Calculated properties

At the DFT (r2SCAN) level, BaSrBi (I4/mmm) (element: F) shows a size of the change of volume for each F atom added of 6.0 Å³.